[DFT-HSE06] CaZrSeO6 (P312), +1.6% biaxial strain in the (11-20) plane, other dimensions held: electron effective mass = 0.56 m_e